Compound & Space group & System & Method & Remark & Result \\
\hline
Se & C2/m & at 3 GPa & DFT-PBE & doubtful & density of states within about 0.2 eV of the Fermi level 0.170 states/eV per atom \\
TiBiFe2O6 & R3 & -1.5% uniaxial strain along [0001] & DFT-PBE & not the ground state & density of states within about 0.2 eV of the Fermi level 0.527 states/eV per atom; spin polarisation near the Fermi level -99.99 %; largest spin moment on one atom 4.023 μB \\
IrRu3 & Cmmm & at 4 GPa & vdW-DF-cx & - & density of states within about 0.2 eV of the Fermi level 1.541 states/eV per atom; mean Fermi velocity 4.054 10⁵ m/s; spin polarisation near the Fermi level -5.09 %; largest spin moment on one atom 0.587 μB \\
MnCoNiAl & P4mm & +1.5% shear strain between [110] and [001] & RPBE & - & density of states within about 0.2 eV of the Fermi level 0.458 states/eV per atom; spin polarisation near the Fermi level 28.36 %; largest spin moment on one atom 3.090 μB \\